Within DD-PBE0 on HSE06 geometries, a substitutional gallium atom (Ga_C) in cubic diamond (carbon) (charge 0, spin 1/2, about C3v symmetry, nucleus: C with 4 C at 1.53 to 1.55 Å, 2.34 Å from the atom with the most spin, mean of 3 alike) is found to have a ¹³C isotropic hyperfine parameter a_iso of 18.8 MHz, a ¹³C anisotropic hyperfine parameter b (A∥ = a + 2b) of 5.78 MHz and a net spin within the atom's Voronoi cell of 0.040 electrons.

SiH2Cl2(ads) → SiH2Cl(ads) + Cl(ads) on Si-terminated TaSi2(10-12), N(CH3)2-precovered at 3.9 nm⁻² (1.53 nm² surface supercell) was studied in harmonic transition-state theory on rev-vdW-DF2 (remark: this method missed its lab check on clean surfaces' barriers; an adsorbed state may be short-lived; it may split as it lands; the layer rearranges into a higher form than its reference, and a lower one may exist; further bonds break past the saddle), where its base-10 logarithm of the forward reaction rate constant in s⁻¹ at 200 °C equals 3.6, its base-10 logarithm of the forward reaction rate constant in s⁻¹ at 300 °C equals 4.9 and its base-10 logarithm of the forward reaction rate constant in s⁻¹ at 400 °C equals 5.8.

Within r2SCAN on r2SCAN+rVV10 geometries, a W atom (in F5W; bonded to 5 F, and to O of the surface) of the adsorbed product of the step WF6 → WF5* + F* on bare wurtzite ZnO(10-10) (coverage 0.75 per nm²) (remark: the product may have lower forms) is found to have a ground-state q_Bader(W) of 3.32 e.

Within r2SCAN ΔSCF on r2SCAN+rVV10 geometries, a C atom (bonded to H, 2 C and Co; one of 5 alike) of intact adsorbed CoCp(CO)2 on adsorbate-free Rh(111) (1.01 nm⁻² coverage) (remark: not checked against measurements; at best metastable, as a reacted form is lower) is found to have an initial-state part of the C 1s shift (relative to C bonded to H, 2 C and Co in gaseous CoCp(CO)2, after adding the adsorbate-free surface's work function) of 0.93 eV.

Within binary-encounter-Bethe (BEB) theory on G0W0 levels//ωB97X-D3(BJ), gaseous Nb(NtBu)Br3 (name: tribromo(tert-butylimido)niobium) (remark: not checked against measurements) is found to have a ⟨σ_ion v⟩ for Maxwellian electrons at kT_e = 2 eV of 8.2e-16 m³/s, a ⟨σ_ion v⟩ for Maxwellian electrons at kT_e = 3 eV of 7e-15 m³/s, a ⟨σ_ion v⟩ for Maxwellian electrons at kT_e = 5 eV of 4.6e-14 m³/s and a ⟨σ_ion v⟩ for Maxwellian electrons at kT_e = 10 eV of 2.3e-13 m³/s.

Within collision-limit rate theory on CCSD(T)//ωB97X-D3(BJ), the gas-phase ligand-exchange reaction TiH3I + AlH3 → TiH4 + AlH2I (remark: not checked against measurements; no saddle was found, and the real rate may be far lower; the pair may be trapped as a complex) is found to have a log10 k_∞ at 100 °C (upper limit, k_∞ in cm³ molecule⁻¹ s⁻¹) of -17.6, a log10 k_∞ at 200 °C (upper limit, k_∞ in cm³ molecule⁻¹ s⁻¹) of -15.9, a log10 k_∞ at 300 °C (upper limit, k_∞ in cm³ molecule⁻¹ s⁻¹) of -14.7 and a log10 k_∞ at 400 °C (upper limit, k_∞ in cm³ molecule⁻¹ s⁻¹) of -13.9.

Within rev-vdW-DF2, F/Mo(321) (stepped surface) (6 F* per cell, areal density 10.8 nm⁻², weakest-binding F at its minimum-energy site, other F* staying adsorbed) is found to have a maximum host displacement Δr_max due to all F atoms in the cell of 0.18 Å and a host-lattice strain energy per cell due to all F atoms of 0.66 eV.

Within optB86b-vdW on r2SCAN geometries, tantalum diffusing interstitially in divanadium nitride [No. 162] (remark: not checked against measurements) is found to have a ΔE (true interstitial − most stable form, on a host atom's site) of 1.01 eV.